First-principles data

At the r²SCAN+U level, Cs2NaMnF6 in I4/mmm shows a magnetisation μ<sub>0M</sub> of 0.28 T. At the r2SCAN level, BaAu<sub>4</sub>Sn<sub>4</sub> in C2/m, no. 12 shows a DOS at the Fermi level of 0.44 per eV per atom. At the r²SCAN+rVV10 level, CsDySnI6 in P312 shows a volume per atom of 49.2 A^3/atom. At the r²SCAN+rVV10 level, RbNaIrCl<sub>6</sub> in P312, no. 149 shows a Rb 4p orbital occupancy per atom of 6.0, an occupied Rb 4p band center relative to the valence band maximum of -9.45 eV, an Ir 5d orbital occupancy per atom of 7.0, an occupied Ir 5d band center relative to the valence band maximum of -3.05 eV, a Cl 3p orbital occupancy per atom of 5.5 and an occupied Cl 3p band center relative to the valence band maximum of -2.38 eV. According to r2SCAN, La4PtGa in P21/m has a magnetic moment of 0.09 μ_B/atom. At the r2SCAN level, La<sub>2</sub>Rh<sub>3</sub>PtGa<sub>4</sub> in P-4m2, no. 115 shows a main component V<sub>zz</sub> of the EFG tensor at La of 1.59 ×10²¹ V/m², a quadrupole asymmetry parameter for lanthanum of 0.88, a La quadrupolar coupling magnitude of 7.94 MHz and a highest ν<sub>NQR</sub>(La) of 1.56 MHz. According to r2SCAN, Ba<sub>4</sub>Ir<sub>2</sub>Ga<sub>3</sub> in C2/m, no. 12 has a G of 17.2 GPa, a Young's modulus of 44.7 GPa, a ν of 0.30, a crystal density of 7.17 g/cc, a bulk modulus of 35.6 GPa and an elastic anisotropy (universal index) of 1.2. At the r²SCAN+rVV10 shifted to the HSE06 gap level, C9H6BrClS in P21/c shows an E<sub>onset</sub> (direct absorption, α = 1/μm) of 3.98 eV, a calculated onset–gap separation (E<sub>onset</sub> − E<sub>gap</sub>) of 0.03 eV, an E<sub>onset</sub> (direct absorption, α = 10/μm) of 4.10 eV, a direct contribution to the absorption coefficient at 589 nm of 0.00 per μm and an ideal PCE at 0.5 μm absorber thickness (direct transitions only) of 0.0 %. At the r2SCAN level, CuAgIn<sub>2</sub> in Amm2, no. 38 shows a reflectivity at 450 nm of 78 %, a reflectivity at 550 nm of 76 %, a reflectivity at 633 nm of 76 % and a reflectivity at 650 nm of 76 %. At the r2SCAN level, Mn3SnC in Pm-3m shows an unscreened Drude plasma energy of 2.54 eV, an energy of the lowest plasmon mode of 15.99 eV, a fraction of incident sunlight absorbed by an opaque specimen of 46 %, a fraction of daylight transmitted by a 10-nm-thick film of 26 % and a mean interband ε″ (800–2500 nm) of 37. At the r2SCAN level, La<sub>3</sub>Co<sub>2</sub>Si<sub>2</sub>N<sub>3</sub> in I4/mmm, no. 139 shows a Si 3p orbital occupancy per atom of 2.4, a silicon 3p band centre (filled states only, Fermi level at zero) of -3.71 eV, a N 2p orbital occupancy per atom of 4.0 and a nitrogen 2p band centre (filled states only, Fermi level at zero) of -2.93 eV. At the r²SCAN+U level, PbLaFe<sub>2</sub>O<sub>6</sub> in Imm2, no. 44 shows a magnetic moment of 0.90 μ_B/atom. According to r2SCAN, Pd<sub>5</sub>Pt<sub>2</sub>Au<sub>2</sub> in P-1, no. 2 has a volume per atom of 15.6 A^3/atom. According to r2SCAN, CsNi(CN)<sub>2</sub>Br in I4/mmm, no. 139 has a main component V<sub>zz</sub> of the EFG tensor at Cs of 7.60 ×10²¹ V/m², a quadrupole asymmetry parameter for cesium of 0.00, a Cs quadrupolar coupling magnitude of 0.630 MHz, a highest ν<sub>NQR</sub>(Cs) of 0.135 MHz, a main component V<sub>zz</sub> of the EFG tensor at C of -5.45 ×10²¹ V/m² and a quadrupole asymmetry parameter for carbon of 0.08. At the r²SCAN+rVV10 level, Cs<sub>3</sub>Li<sub>2</sub>I<sub>5</sub> in Imm2, no. 44 shows an energy above the hull (EAH) of 1 meV per atom, an atomization energy per atom of 2.91 eV atom⁻¹, a crystal density of 4.26 g/cc and a formation energy with SOC of -1.613 eV atom⁻¹. According to r2SCAN, Ti<sub>3</sub>Zn<sub>5</sub> in I4/mmm, no. 139 has a mean Ti Bader volume of 11.9 Å³ and a mean Zn Bader volume of 16.9 Å³. According to r2SCAN, ThCu<sub>3</sub>Al<sub>2</sub> in Cmmm, no. 65 has an imaginary part of the interband dielectric function at 0.5 eV of 55, an imaginary part of the interband dielectric function at 0.75 eV of 38, an imaginary part of the interband dielectric function at 1 eV of 34, an imaginary part of the interband dielectric function at 1.25 eV of 31, an imaginary part of the interband dielectric function at 1.5 eV of 31 and an imaginary part of the interband dielectric function at 2 eV of 26. At the r2SCAN level, C<sub>10</sub>H<sub>10</sub>Br<sub>4</sub> in P2<sub>1</sub>/c, no. 14 shows a r2SCAN E<sub>g</sub> w/o SOC of 3.09 eV. According to r²SCAN+rVV10, ZrGeTe3 in Pnma has an occupied Te 5s band center relative to the valence band maximum of -11.24 eV, a Te 5p orbital occupancy per atom of 4.3 and an occupied Te 5p band center relative to the valence band maximum of -2.78 eV. According to r²SCAN + SOC, C<sub>20</sub>H<sub>20</sub>S<sub>2</sub> in P-1, no. 2 has a magnitude of the valence-band spin splitting of 0.00 meV, a linear-in-k valence-band spin-splitting parameter of 0.00 eV Å, a conduction band spin-splitting energy of 0.00 meV and a conduction band spin splitting parameter α<sub>c</sub> of 0.00 eV Å. According to r2SCAN, A-site-ordered perovskite LuCu<sub>3</sub>Fe<sub>4</sub>O<sub>12</sub> has a mean local plus induced spin moment per Fe atom of 4.62 μB. At the r2SCAN level, MgCuAs in P4/nmm, no. 129 shows an energy separation ΔE to the next valence band of 0.00 eV. At the r2SCAN level, Y<sub>2</sub>NiAl<sub>4</sub>Ge<sub>2</sub> in I4/mmm, no. 139 shows a L* of 74, a color coordinate a* of 1, a b* value of -3 and a C*<sub>ab</sub> of 3. At the r2SCAN level, Sr<sub>2</sub>AmOsO<sub>6</sub> in P2<sub>1</sub>/c, no. 14 shows a plasma frequency of 0.14 eV, a root mean square (RMS) electron velocity on the Fermi surface of 0.97 ×10⁵ m/s, a lowest plasma frequency ω<sub>p</sub> of 0.11 eV, a maximum Drude plasma frequency of 0.16 eV and a current spin polarisation P of 100 %.